Calculated properties

We ran r²SCAN on La7B (P21/m) and found that its volume is 34.3 A^3/atom. We ran r2SCAN+rVV10 on Sc4As2S3 (Cm) and found that its volume is 21.1 A^3/atom. We ran r²SCAN on InGaO (P3m1) and found that its volume is 18.5 A^3/atom. When BaZrNbSe5 (P1) is calculated with r²SCAN, the volume is 29.0 A^3/atom. We ran r2SCAN+rVV10 on Ag2ZnSnS3 (Cm) and found that its volume is 21.0 A^3/atom. When Sn3Sb2Te6 (R-3m) is calculated with r2SCAN+rVV10, the volume is 32.2 A^3/atom. When MgGaIrO5 (P-1) is calculated with r²SCAN, the volume is 10.1 A^3/atom. When LaNbS4 (P-1) is calculated with r2SCAN+rVV10, the volume is 21.6 A^3/atom. When Sr2AlSbO6 (Fm-3m) is calculated with r2SCAN+rVV10, the volume is 11.6 A^3/atom. We ran r²SCAN on TiNbCrMnNi (P4/mmm) and found that its volume is 13.6 A^3/atom. We ran r²SCAN on TiMo3Sn2 (P4/mbm) and found that its volume is 18.9 A^3/atom. We ran r2SCAN+U+rVV10 on CuFeO(OH)2F (P1) and found that its volume is 8.5 A^3/atom.